Simulation summary

Q: What does rVV10 give for LiN3 [C2/m, #12]?
A: The elastic constant C33 is 150 GPa, the elastic constant C44 is 2.1 GPa and the elastic constant C66 is 21.1 GPa.